First-principles data

AuSb [Fm-3m, no. 225], neutral interstitial Ar atom (Ar_{i}), 32-atom simulation cell; DFT-HSE06 (remark: doubtful: the cells may differ in a second way, such as a distortion that only some of them made, so their differences needn't come from the stated change); density of states within about 0.4 eV of the Fermi energy: 0.317 states/eV per atom